DFT results

Within r2SCAN+rVV10, CaNSr (C2/m) is found to have a shear modulus of 13.0 GPa, a Young's modulus of 34.3 GPa, a Poisson ratio of 0.32, a density of 2.96 g/cm³, a hydrostatic bulk modulus of 29.9 GPa and a universal anisotropy index of 13.

Within r²SCAN, MnPt2Sc (I4/mmm) is found to have a width of hyperbolic range of 0.00 eV and a mean interband ε2 from 800 to 2500 nm of 33.

Within r²SCAN, Si3Y (I4/mmm) is found to have a states at the Fermi level per eV per atom of its element (Y 4d) of 0.42 and a states at the Fermi level per eV per atom of its element (Si 3p) of 0.21.

Cm(IO3)3 (P2_1/c) was studied in r²SCAN, where its net moment equals 0.00 μB per formula unit.

CrInO6W (P-31c) was studied in r2SCAN+U shifted to the HSE06 gap, where its refractive index at 589 nm (across c) equals 2.34 and its refractive index at 589 nm (along c) equals 2.21.

Within r2SCAN+U, Ba3NpO9U2 (P-3m1) is found to have a volume of 17.7 Å³ per atom.

I6TaV (P-31m) was studied in HSE06, where its sizes of the largest moments within atomic spheres (V) equals 2.56 μB and its sizes of the largest moments within atomic spheres (Ta) equals 0.56 μB.

Within r2SCAN+rVV10, C4H10CdN6OS2 (P2/c) is found to have an electrons per atom (filled shells, N 2p) of 3.9, a band centre from the valence band top (filled shells, N 2p) of -5.01 eV, an electrons per atom (filled shells, H 1s) of 0.5, a band centre from the valence band top (filled shells, H 1s) of -7.99 eV, an electrons per atom (filled shells, S 3p) of 4.5 and a band centre from the valence band top (filled shells, S 3p) of -1.60 eV.

Within r2SCAN+rVV10 shifted to the HSE06 gap, AcCs5O4 (C2/m) is found to have a refractive index at long wavelengths of 1.97, an electronic permittivity of 3.89, a refractive index at 589 nm of 2.07, a birefringence at long wavelengths of 0.102, a birefringence at 589 nm of 0.139 and an onset of direct absorption at 1 per μm of 3.01 eV.

Within r2SCAN with spin–orbit coupling, C6H12CaO14P2 (P-1) is found to have a r2SCAN gap with the coupling of 3.74 eV.

Within r2SCAN+rVV10, AuNa2Sb (Cmcm) is found to have a formation energy of -0.51 eV per atom.

Mg2Ru2Si (P4/mbm) was studied in r²SCAN, where its nearest neighbours (Ru–Si) equals 2.35 Å and its nearest neighbours (Mg–Ru) equals 2.70 Å.

C2FeNb4S4 (P2/m) was studied in r²SCAN, where its net magnetic moment equals 0.00 μB per atom.

Within r2SCAN+rVV10, Ba3AuN (P21/m) is found to have a mean Bader basin volume (Ba) of 36.0 Å³, a mean Bader basin volume (Au) of 51.6 Å³ and a mean Bader basin volume (N) of 22.0 Å³.

Within r2SCAN+U shifted to the HSE06 gap, SrCoSbO5 (C2/c) is found to have a refractive index at 589 nm (at 20° from c) of 1.95, a refractive index at 589 nm (at 42° from a) of 2.03 and a refractive index at 589 nm (along b) of 2.08.

NaCl-type BiDy was studied in r2SCAN+rVV10 (remark: metallic, and in good metals electrons carry most of the heat), where its electronic thermal conductivity by Wiedemann Franz at 300 K (r2SCAN) equals 30 W/(m K), its bulk over shear modulus equals 1.61, its longitudinal sound speed equals 3.37 km/s, its transverse sound speed equals 1.97 km/s, its mean sound speed equals 2.18 km/s, its Debye temperature equals 207 K and its minimum lattice thermal conductivity equals 0.41 W/(m K).

Within r2SCAN+U, AsBiCuO5 (P-1) is found to have a mean Bader basin volume (Bi) of 20.8 Å³, a mean Bader basin volume (Cu) of 9.6 Å³, a mean Bader basin volume (As) of 7.9 Å³ and a mean Bader basin volume (O) of 14.3 Å³.

Within HSE06, O24P6Sb2Ti3 (R3) is found to have a calculated band gap of 3.86 eV.

Within r²SCAN, CaPdCuAl (R3m) is found to have a volume of 20.0 Å³ per atom.

Within r²SCAN, CoLa4Te (C2/c) is found to have an electrons per atom (filled shells, Te 5s) of 1.6, a band centre from the Fermi level (filled shells, Te 5s) of -12.06 eV, an electrons per atom (filled shells, Te 5p) of 4.3 and a band centre from the Fermi level (filled shells, Te 5p) of -3.97 eV.

Br7In3Se (P3m1) was studied in r2SCAN+rVV10, where its formation energy equals -0.95 eV per atom.

C12H20CoN2O12 (P-1) was studied in r2SCAN+U+rVV10, where its elastic constant (C45) equals -6.6 GPa, its elastic constant (C46) equals 3.6 GPa and its elastic constant (C56) equals -0.8 GPa.

CaNi2Zn2 (I4/mmm) was studied in r²SCAN, where its nearest neighbours (Ni–Zn) equals 2.39 Å and its nearest neighbours (Ca–Zn) equals 3.05 Å.

Within r²SCAN, ordered Ba0.5Ca0.5Pd2 (F-43m) is found to have a states at the Fermi level per eV per atom of its element (Ba 5d) of 0.36, a states at the Fermi level per eV per atom of its element (Ca 3d) of 0.13 and a states at the Fermi level per eV per atom of its element (Pd 4d) of 0.15.